First-principles data

A nanosheet of Mo3SSe2Te3 was studied in Stillinger-Weber (force field) (remark: doubtful: the cell and its end members may not have kept one structure), where its energy of mixing from MoSeTe and MoSTe as such sheets equals 0.029 meV/atom.